First-principles data

Crystal, System, Theory, Remark, "Core-level Zn 2p3/2 binding energy (from the vacuum level of the adsorbate-free surface, calibrated to one measured line) [eV]"
bare amorphous InGaZnO4, "surface Zn atom (bonded to 3 O, and to C of the adsorbate; 1.6 Å below the adsorbate-free surface's top heavy atom) beside intact adsorbed InEt3, coverage 0.86 per nm²", r2SCAN ΔSCF on r2SCAN+rVV10 geometries, "its lab check passed, but had no case like this; one small patch, and a learned potential made the glass; its calibration, in a metal, may not carry over; at best metastable, as a reacted form is lower", 1027.29
hydroxylated (0001) slab of wurtzite ZnO (bridging OH: 5.6 nm⁻²), "surface Zn atom (bonded to 4 O; 1.3 Å below the adsorbate-free surface's top heavy atom; one of 3 alike) beside reacted GaMe3 (split into C2H6Ga (on O) and CH3 (on Zn)), coverage 0.92 per nm²", r2SCAN ΔSCF on r2SCAN+rVV10 geometries, "its lab check passed, but had no case like this; the slab has an unscreened polarization field; the slab's own field lowers the top's lines by roughly 0.2 eV against the substrate's; its calibration, in a metal, may not carry over; other products may be lower", 1024.70